Computed values

compound  case  theory  remark  E_seg relative to the most stable site in bulk Rh (negative if bound) [eV]
high-Σ asymmetric grain boundary in fcc Rh (Σ75, 52.2°, planes (3 -4 0)/(2 -11 10)) with interstitial O  number 3 of 164 candidate sites, most stable first, ranked by a machine-learned force field, solute areal density 0.92 nm⁻²  r²SCAN  not checked against measurements  -1.50